Simulation summary

We ran PBE on TaNbW2 in P2/m (-3% uniaxial strain along [010]) and found that its lattice constant a is 2.844 Å, its lattice constant b is 4.433 Å, its lattice constant c is 5.422 Å, its density is 15.81 g/cm³, its mean distance to the nearest neighbour is 2.751 Å and its shortest distance from Ta to its first shell of neighbours is 2.758 Å.